Calculated properties

DFT-PBEsol run on rhombohedral magnesium bismuth sulfide (Mg2BiS) (R-3m, rhombohedral) (remark: without LO-TO splitting) finished: highest-frequency Γ mode without LO–TO splitting = 308 cm^-1
rVV10 run on Ti3S2Se2Te2 (P3m1) finished: c33 = 43.59 GPa, c44 = 11.20 GPa, ν (Hill average) = 0.260
DFT (r2SCAN) run on hexagonal intermetallic YAgAl (P-6m2, hexagonal) finished: a-axis lattice constant = 4.618 Å, lattice constant c = 7.014 Å, density ρ = 5.736 g/cm3, mean nearest-neighbour distance = 2.828 Å
DFT (r2SCAN) run on antiperovskite Y3AlC finished: incompressibility = 84 GPa